Computed values

DFT-HSE06 gives BaO2 (P63/mmc) a calculated band gap of 4.41 eV. r²SCAN+U predicts that Ba2VMoO6 (I4/mmm, No. 139) has a calculated E_g^dir of 1.12 eV. r²SCAN+U gives ScU3O6(OH)6 (R-3, No. 148) a compression modulus of 58 GPa. r²SCANh gives MnTi2Cl6 (P-31m) a largest site-resolved magnetic moment of 4.47 μ_B, a saturation magnetization of 0.05 T and a ferromagnetic stabilization energy relative to the lowest competing magnetic order of -25 meV per magnetic atom.